DFT results

Q: What does DD-PBE0 on HSE06 geometries give for Ca on Al's site next to Ca on Al's site in wurtzite AlN (P63mc) (charge +1, spin 3/2, about C1 symmetry, nucleus: Al with 4 N at 1.86 to 1.90 Å, 3.92 Å from the atom with the most spin) (remark: the ground state is unsure; the isotropic part lacks core polarization)?
A: The ²⁷Al isotropic hyperfine coupling constant is -9.28 MHz and the ²⁷Al dipolar hyperfine coupling b (A∥ = a_iso + 2b) is 0.27 MHz.

Task: estimate the HSE result for the (C_Al–Ga_Al) defect complex in α-alumina (charge +3, spin 1, about C1 symmetry, nucleus: Al with 6 O at 1.82 to 1.99 Å, 1.88 Å from the atom with the most spin) (remark: the isotropic part lacks core polarization).
Answer: ²⁷Al isotropic hyperfine coupling constant -12.8 MHz and ²⁷Al dipolar hyperfine coupling b (A∥ = a_iso + 2b) 0.62 MHz